With DFT (r2SCAN), we obtain for a (130)-oriented surface of Co5Si (space group Pmmn) (Co5Si termination above Co5Si) a specific surface energy of 2.0 J/m².